| formula | symmetry | case | theory | remark | result |
|---|---|---|---|---|---|
| Co2Ge | Pnma | - | r2SCAN | - | electronic density of states near the Fermi level (within about 0.4 eV) 0.770 states/eV per atom; spin polarisation in the vicinity of the Fermi level -44.24 %; highest spin moment of any atom 1.199 Bohr magnetons |
| Sc$_3$CoAu$_2$ | P4/mmm | Nb$_\text{Sc}$ defect (13-fold site), 1 in 12 | PBEsol | - | electronic density of states near the Fermi level (within about 0.4 eV) 0.853 states/eV per atom; spin polarisation in the vicinity of the Fermi level -1.00 %; highest spin moment of any atom 0.135 Bohr magnetons |
| Mn$_2$FePtNi$_4$ | P-1 | - | HLE17 | - | electronic density of states near the Fermi level (within about 0.4 eV) 0.658 states/eV per atom; spin polarisation in the vicinity of the Fermi level -58.44 %; highest spin moment of any atom 3.916 Bohr magnetons |
| Y3ZnAl2 | P4/mmm | - | HSE06 | - | electronic density of states near the Fermi level (within about 0.4 eV) 0.398 states/eV per atom |
| La$_2$AuSb$_4$ | P-4m2 | - | HSE06 | - | electronic density of states near the Fermi level (within about 0.4 eV) 0.331 states/eV per atom |
| ScHfN | P3m1 | Vac$_\text{Sc}^{0}$ defect, 27-atom cell | optB88-vdW | - | electronic density of states near the Fermi level (within about 0.4 eV) 0.724 states/eV per atom |
| Ti2Ir3Rh3 | P-6m2 | neutral Ti vacancy (site 1 of 2), 24-atom cell | r2SCAN | - | electronic density of states near the Fermi level (within about 0.4 eV) 0.759 states/eV per atom |
| RuAgSn4 | Fmmm | neutral Ru interstitial, 24-atom cell | revTPSS | - | electronic density of states near the Fermi level (within about 0.4 eV) 0.357 states/eV per atom |
| Pt3Sn4 | R-3m | - | PBEsol | - | electronic density of states near the Fermi level (within about 0.4 eV) 0.333 states/eV per atom |
| CaPtP | P2$_1$3 | - | TASK | - | electronic density of states near the Fermi level (within about 0.4 eV) 0.284 states/eV per atom |
| ScZr5N6 | C2/m | Sn substituting for Zr (site 3 of 3), 1 in 15 | HSE06 | - | electronic density of states near the Fermi level (within about 0.4 eV) 0.236 states/eV per atom |
| LaScNi4 | F-43m | neutral Ni vacancy, 24-atom cell | r2SCAN+rVV10 | - | electronic density of states near the Fermi level (within about 0.4 eV) 0.695 states/eV per atom |
| ZnIn$_2$ | Fm-3m | Ag$_\text{In}$ defect, 1 in 16 | r2SCAN | doubtful | electronic density of states near the Fermi level (within about 0.4 eV) 0.355 states/eV per atom |
| CuCo2Te4 | I41/amd | neutral Te-on-Cu antisite, 28-atom cell | r2SCAN-L | - | electronic density of states near the Fermi level (within about 0.4 eV) 0.448 states/eV per atom |
| NbRh$_2$Cu | P4/mmm | Li$_\text{Cu}$ defect, 1 in 8 | HSE06 | - | electronic density of states near the Fermi level (within about 0.4 eV) 0.194 states/eV per atom |
| Ru$_6$CoAg | P4/mmm | Ag$_\text{Co}^{0}$ defect, 32-atom cell | optB88-vdW | - | electronic density of states near the Fermi level (within about 0.4 eV) 1.387 states/eV per atom |
| HfTaAl4 | F-43m | - | r2SCAN | - | electronic density of states near the Fermi level (within about 0.4 eV) 0.437 states/eV per atom |
| InFeF$_3$ | Pm-3m | Cr$_\text{Fe}$ defect, 1 in 7 | PBEsol | - | electronic density of states near the Fermi level (within about 0.4 eV) 0.636 states/eV per atom; spin polarisation in the vicinity of the Fermi level -81.29 %; total magnetic moment per cell 26.05 Bohr magnetons; highest spin moment of any atom 3.386 Bohr magnetons |
| NbRhCo4 | F-43m | neutral Co-on-Rh antisite, 24-atom cell | PBEsol | - | electronic density of states near the Fermi level (within about 0.4 eV) 1.355 states/eV per atom; spin polarisation in the vicinity of the Fermi level -54.88 %; total magnetic moment per cell 22.71 Bohr magnetons; highest spin moment of any atom 1.653 Bohr magnetons |
| Hf$_2$CSb | P6$_3$/mmc | Vac$_\text{Hf}^{0}$ defect, 32-atom cell | rev-vdW-DF2 | - | electronic density of states near the Fermi level (within about 0.4 eV) 0.452 states/eV per atom |
| YScGa | Pnma | - | PBEsol | - | electronic density of states near the Fermi level (within about 0.4 eV) 1.023 states/eV per atom; polycrystalline shear modulus in the Voigt-Reuss-Hill approximation 29.24 GPa; Young's modulus (Voigt–Reuss–Hill average) 76.64 GPa; polycrystalline Poisson's ratio ν (Hill average) 0.310; polycrystalline longitudinal elastic wave velocity v$_l$ 4.653 km/s; aggregate shear-wave velocity V$_S$ 2.439 km/s |
| Sr2PdGa10 | I4/mmm | K substituting for Sr, 1 in 4 | r2SCAN | - | electronic density of states near the Fermi level (within about 0.4 eV) 0.272 states/eV per atom |
| Au$_2$Bi$_3$ | P6$_3$/mmc | Ag$_\text{Au}$ defect, 1 in 12 | LDA | - | electronic density of states near the Fermi level (within about 0.4 eV) 0.388 states/eV per atom |
| Mn$_2$CoGa | F-43m | Pd$_\text{Co}$ defect, 1 in 8 | r2SCAN+rVV10 | - | electronic density of states near the Fermi level (within about 0.4 eV) 0.344 states/eV per atom; spin polarisation in the vicinity of the Fermi level 15.32 %; total magnetic moment per cell 65.01 Bohr magnetons; highest spin moment of any atom 3.753 Bohr magnetons |